DFT results

Q: What does DFT (PBE) give for Bi1 O3 Ru1 [R3c] (remark: doubtful: it includes the strain energy of another functional's geometry)?
A: The formation energy per atom is -0.9 eV per atom.

Task: estimate the r2SCAN meta-GGA result for Ce1 O2 [P4₂/mnm] (remark: doubtful: it includes the strain energy of another functional's geometry).
Answer: formation energy per atom -3.5 eV per atom
In the lab, Ce1 O2 (fluorite, Fm-3m) shows a formation enthalpy of -260.2 kcal/mol (298 K).

Task: estimate the DFT-LDA result for Al1 As1 Ga1 Sb1 [Pmm2].
Answer: formation energy per atom -0.3 eV per atom

Q: What does rev-vdW-DF2 give for Cd1 O4 Pb1 Zn2 [P4mm]?
A: The formation energy per atom is -1.0 eV per atom.